With r²SCAN, we obtain for a Zn atom (bonded to 4 O; 3.41 Å from the defect) at interstitial H (charge -1; as H on metal; nearest metals Zn at 1.6 Å, Zn at 1.7 Å, In at 3.2 Å, In at 3.4 Å and Zn at 3.4 Å) in low-density a-InGaZnO4 (ρ = 5.53 g/cm³) (remark: such values missed their lab check; a learned potential made the glass; usually not the lowest form at this charge) a quadrupole coupling C_Q of ⁶⁷Zn of -16.9 MHz and a field-gradient asymmetry η of 0.09.
With r²SCAN+rVV10, we obtain for the reaction O-[C6H11]* + MoCl5 → O-MoCl4* + [C6H11]Cl at a full inhibitor layer of 3-hexyne (bound by hexyne + H* → C6H11*; 2.5 per nm²) on a-HfO2 slab with 6.7 surface OH per nm² (1.19 nm² supercell) (remark: not checked against measurements; one patch of a glass that a learned potential made) a reaction energy (from the separated reactants to the adsorbed products) of -1.28 eV.
Calculations on the gas-phase reaction Ti(OEt)4 → Ti(OEt)3 + OEt with a collision-limit estimate on r²SCAN-D4//PBE0-D3(BJ) (remark: not checked against measurements) yield a log10 of an upper bound on the high-pressure rate constant in s⁻¹ (200 °C) of -22.5, a log10 of an upper bound on the high-pressure rate constant in s⁻¹ (300 °C) of -14.9 and a log10 of an upper bound on the high-pressure rate constant in s⁻¹ (400 °C) of -9.5.
With LAK, we obtain for substitutional F on the O site in the TiN(001)/m-HfO2(010)/TiN(001) MIM stack, O-rich by 3.7 per nm² (in the m-HfO2 dielectric, 10.0 Å from the terminating plane of the electrode at interface 1, first shell of 3 Hf, density per area 9.4×10¹³ cm⁻²) (remark: one site in one model; includes a wider rearrangement of the stack; not checked against measurements) a formation energy at the electrode's Fermi level (against F2 molecules and O2 molecules) of -0.16 eV.
Calculations on the reaction Ta(HBr)NBr3* → TaNBr3* + HBr* on N-terminated ε-TaN(10-11) with rev-vdW-DF2 (remark: the saddle has no imaginary mode on a rigid slab) yield a Ta-Br distance in the transition state (breaking bond) of 3.32 Å, a net Bader charge on the adsorbate in the transition state of -1.10 e and a zero-point correction to the forward barrier of -0.01 eV.
Calculations on the gas-phase dissociative ionization e⁻ + SiPhF2 → SiPhF⁺ + F + 2 e⁻ with B2GP-PLYP-D3(BJ)//ωB97X-D3(BJ) (remark: not checked against measurements) yield a thermochemical threshold energy at 0 K of 13.31 eV.
With r²SCAN+rVV10//rev-vdW-DF2, we obtain for PO* → O* + P* on Al/Ni-terminated NiAl(110) (remark: not checked against measurements) a reaction energy (each species adsorbed separately) of -0.99 eV.
With B3LYP-D4/C-PCM with no outer waters, we obtain for [Cu(C2H3N)(H2O)3]⁺ dissolved in water (distorted tetrahedral, singlet, ligand bound by 1 N; ligand, in any protonation state: acetonitrile) a highest harmonic wavenumber of 3837 cm-1.